{"formula": "orthorhombic BaGeO2", "sg": "Cmcm, #63", "xc": "HSE", "formation energy [eV/atom]": -2.15}
{"formula": "orthorhombic CsRb2TlAt4", "sg": "Pmm2, #25", "xc": "HSE", "calculated band gap [eV]": 2.92}